1. regular C-C bond with added 2 F near the interface of SiO2 on the polar faces of 4H-SiC (model 4), in the 4H-SiC, 1.1 Å away from interface 1 with SiO₂, Si face (0001): HISS (remark: one site in one model; shallow levels aren't counted; the passivant doesn't stay bonded at the defect; the defect moves or rebonds away from this site) favored charge state with the Fermi energy at the 4H-SiC VBM 2 e, q(E_F = E_C), 4H-SiC -2 e
2. C dangling bond back-bonded to three Si atoms near the Al₂O₃/4H-SiC(0001) interface, in the 4H-SiC, 1.1 Å away from interface 2 with Al₂O₃, C face (0001̄): r²SCAN (remark: one site in one model; shallow levels aren't counted) favored charge state with the Fermi energy at the 4H-SiC VBM 0.00 e, q(E_F = E_C), 4H-SiC -1 e